MnNiP₂ [Pmn2₁, #31] / DFT (r2SCAN) / Ni quadrupolar coupling constant CQ (absolute value): 5.99 MHz / frequency of the uppermost Ni NQR line: 3.03 MHz
CoNi4Al5 [P4/mmm] / DFT (r2SCAN) / net magnetic moment μ: 0.06 μ_B/atom
Pd₇Pt₂Ga₂ [Imm2, #44] / DFT (r2SCAN) / L* value: 84 / CIE a*: 1 / CIE 1976 b* coordinate: 5 / C*ab: 5
Nb₂Rh₂GaSb [I4̄2d, #122] / DFT (r2SCAN) / shear modulus of elasticity: 71.5 GPa / Young's modulus: 189 GPa / lateral contraction ratio ν: 0.32 / ρ: 8.68 g/cm³ / bulk modulus under hydrostatic loading: 175 GPa / Ranganathan–Ostoja-Starzewski anisotropy index: 0.10
CaSnB [P6̄m2, #187] / DFT (r2SCAN) / formation enthalpy: -0.08 eV/atom
NiIrPt [P4/nmm] / DFT (r2SCAN) / L* value: 89 / CIE a*: 0.00 / CIE 1976 b* coordinate: 2 / C*ab: 2
La₃Ag₂Sn [Cmmm, #65] / DFT (r2SCAN) / electron occupation of the 5s subshell per tin atom: 1.4 / mean energy of the filled tin 5s states measured from the Fermi level: -7.19 eV / electron occupation of the 5p subshell per tin atom: 2.9 / mean energy of the filled tin 5p states measured from the Fermi level: -1.74 eV
CoNi₂Sn₄ [C2/m, #12] / DFT (r2SCAN) / electron occupation of the 5p subshell per tin atom: 2.7 / mean energy of the filled tin 5p states measured from the Fermi level: -3.59 eV